Q: What does r2SCAN+rVV10 give for trigonal zirconium diselenide (0001) with a zircon-type hafnium silicate (101) overlayer, lattice match 2?
A: The interfacial work of separation is 0.504 J m⁻², the shortest distance across the interface is 2.86 Å and the interface dipole potential is 0.418 eV.

Q: What does r2SCAN+rVV10 give for hexagonal cadmium selenide (10-10) with a fcc palladium(111) overlayer (remark: this method failed a lab check: work of separation)?
A: The interfacial work of separation is 1.62 J m⁻².

Q: What does r2SCAN+rVV10 give for tetragonal Nb3Si(100) with a hexagonal chromium aluminum carbide (0001) overlayer?
A: The interfacial work of separation is 4.43 J m⁻² and the shortest distance across the interface is 2.31 Å.

Task: estimate the r2SCAN+rVV10 result for I4/mmm Ba2ZnN2(001) on P42/mnm SnO2(100), fit 3.
Answer: interfacial work of separation 1.09 J m⁻², shortest distance across the interface 2.62 Å and interface dipole potential -4.12 eV